Al(C2H5)(acac) on Al-terminated Ni2Al3(10-11), acac: acetylacetonate by optB88-vdW//rev-vdW-DF2 (remark: the same calculation in rev-vdW-DF2 missed its lab check) → formation energy relative to Al(s), CH4(g), H2O(g) and H2(g) 2.07 eV
NiCl_ad on the mixed Al–Ni termination of NiAl(110) already covered by Ni adatoms at an areal density of 22.4 nm⁻², 0.94 nm² cell by rev-vdW-DF2 (remark: this method missed its lab check on clean surfaces; the surface itself rearranges; the layer rearranges into a higher form than its reference, and a lower one may exist; an adsorbed state may be short-lived) → formation energy w.r.t. Ni(s) + HCl(g) + H2(g) -1.18 eV, coverage-induced change in adsorption energy from the clean surface (positive if weaker) -0.70 eV